First-principles data

formula	space group	method	result
titanium nitride (Ti4N5)	I4/m, #87	r²SCAN	interband ε2 (0.5 eV) 23; interband ε2 (0.75 eV) 10; interband ε2 (1 eV) 4.9; interband ε2 (1.25 eV) 3.4; interband ε2 (1.5 eV) 4.2; interband ε2 (2 eV) 11
La-Y-Ag compound LaYAg4	Cmmm, #65	r²SCAN	interband ε2 (3 eV) 7.1; interband ε2 (5 eV) 6.1
iron rhodium germanide (Fe2RhGe)	F-43m, #216	r²SCAN	interband ε2 (0.5 eV) 33; interband ε2 (0.75 eV) 15; interband ε2 (1 eV) 13; interband ε2 (1.25 eV) 19; interband ε2 (1.5 eV) 30; interband ε2 (2 eV) 22
Ca2Cu2Zn	Immm	r²SCAN	interband ε2 (0.5 eV) 90; interband ε2 (0.75 eV) 57; interband ε2 (1 eV) 25; interband ε2 (1.25 eV) 17; interband ε2 (1.5 eV) 15; interband ε2 (2 eV) 7.6
dysprosium gold aluminum silicide (Dy2AuAl6Si4)	R-3m, #166	r²SCAN	interband ε2 (3 eV) 17; interband ε2 (5 eV) 10
Ca-Ir compound Ca4Ir	I4_1/amd, #141	r²SCAN	interband ε2 (0.5 eV) 41; interband ε2 (0.75 eV) 43; interband ε2 (1 eV) 43; interband ε2 (1.25 eV) 21; interband ε2 (1.5 eV) 12; interband ε2 (2 eV) 7.0
HfZr2Rh2PdAl3	Amm2, #38	r²SCAN	interband ε2 (0.5 eV) 44; interband ε2 (0.75 eV) 16; interband ε2 (1 eV) 26; interband ε2 (1.25 eV) 32; interband ε2 (1.5 eV) 30; interband ε2 (2 eV) 27
scandium copper selenide (Sc6CuSe2)	P-62m, #189	r²SCAN	interband ε2 (3 eV) 9.8; interband ε2 (5 eV) 7.1
Ta-Au compound TaAu3	Pmmn, #59	r²SCAN	interband ε2 (0.5 eV) 25; interband ε2 (0.75 eV) 37; interband ε2 (1 eV) 35; interband ε2 (1.25 eV) 35; interband ε2 (1.5 eV) 26; interband ε2 (2 eV) 20
Ba-Ag compound BaAg3	R-3m, #166	r²SCAN	interband ε2 (3 eV) 4.8; interband ε2 (5 eV) 4.3
Ta14WMo	P4/mmm	r²SCAN	interband ε2 (3 eV) 17; interband ε2 (5 eV) 16
Sc3CuC2	P63/mmc	r²SCAN	interband ε2 (0.5 eV) 1.6; interband ε2 (0.75 eV) 5.6; interband ε2 (1 eV) 24; interband ε2 (1.25 eV) 26; interband ε2 (1.5 eV) 38; interband ε2 (2 eV) 29
manganese iron germanide (Mn2FeGe)	P4/mmm, #123	r²SCAN	interband ε2 (0.5 eV) 38; interband ε2 (0.75 eV) 49; interband ε2 (1 eV) 43; interband ε2 (1.25 eV) 39; interband ε2 (1.5 eV) 31; interband ε2 (2 eV) 26
Ag-Au-Sn compound Ag2AuSn4	C2/m, #12	r²SCAN	interband ε2 (0.5 eV) 106; interband ε2 (0.75 eV) 79; interband ε2 (1 eV) 61; interband ε2 (1.25 eV) 46; interband ε2 (1.5 eV) 34; interband ε2 (2 eV) 20
VMnFe2	P4/mmm	r²SCAN	interband ε2 (0.5 eV) 40; interband ε2 (0.75 eV) 49; interband ε2 (1 eV) 60; interband ε2 (1.25 eV) 36; interband ε2 (1.5 eV) 28; interband ε2 (2 eV) 28
Y-Mg-Au compound Y2MgAu3	P-3m1, #164	r²SCAN	interband ε2 (3 eV) 8.2; interband ε2 (5 eV) 5.6
Ru5Al6	Immm	r²SCAN	interband ε2 (3 eV) 9.9; interband ε2 (5 eV) 5.1
La-Y-Cu-Ag compound LaYCuAg	F-43m, #216	r²SCAN	interband ε2 (0.5 eV) 48; interband ε2 (0.75 eV) 44; interband ε2 (1 eV) 32; interband ε2 (1.25 eV) 16; interband ε2 (1.5 eV) 11; interband ε2 (2 eV) 7.5
Ca2Ag7	Cmcm	r²SCAN	interband ε2 (0.5 eV) 132; interband ε2 (0.75 eV) 54; interband ε2 (1 eV) 35; interband ε2 (1.25 eV) 21; interband ε2 (1.5 eV) 13; interband ε2 (2 eV) 5.6
La-In-Sn compound La6InSn	P4/mmm, #123	r²SCAN	interband ε2 (0.5 eV) 49; interband ε2 (0.75 eV) 47; interband ε2 (1 eV) 44; interband ε2 (1.25 eV) 43; interband ε2 (1.5 eV) 34; interband ε2 (2 eV) 20
Ca-Ni-Sn compound CaNi2Sn2	C2/m, #12	r²SCAN	interband ε2 (0.5 eV) 63; interband ε2 (0.75 eV) 43; interband ε2 (1 eV) 30; interband ε2 (1.25 eV) 21; interband ε2 (1.5 eV) 15; interband ε2 (2 eV) 8.4
Li-Cu-Sn compound Li2CuSn	F-43m, #216	r²SCAN	interband ε2 (3 eV) 7.2; interband ε2 (5 eV) 6.2
hafnium titanium nitride (HfTiN)	C2/m, #12	r²SCAN	interband ε2 (3 eV) 11; interband ε2 (5 eV) 9.1
nickel zinc germanide (Ni6Zn5Ge)	Cmmm, #65	r²SCAN	interband ε2 (3 eV) 6.6; interband ε2 (5 eV) 8.5